Computed values

Compound & Symmetry & System & Functional & Remark & Result \\
\hline
HfO2 & Pca21 & Si on Hf's site next to interstitial O, charge -1, spin 1/2, about C1 symmetry, nucleus: Si with 6 O at 1.75 to 2.00 Å, part of the defect, 1.76 Å from the atom with the most spin & DD-PBE0 on HSE06 geometries & this charge is never the stable one; the electron may be partly the host's own & Voronoi atomic spin population ρ -0.002 electrons \\
3C-SiC & - & Be incorporated on the Si sublattice (Be_Si), 3C polytype, charge -1, spin 1/2, about C3v symmetry, nucleus: Si with 4 C at 1.86 to 1.90 Å, 1.86 Å from the atom with the most spin, mean of 3 alike & DFT-HSE06 & - & Voronoi atomic spin population ρ 0.005 electrons; spin-up minus spin-down s occupation in the atom's PAW sphere -0.003 electrons; N_p↑ − N_p↓ in the atom's PAW sphere -0.007 electrons; d-projected spin magnetization within the atom's PAW sphere 0.010 electrons \\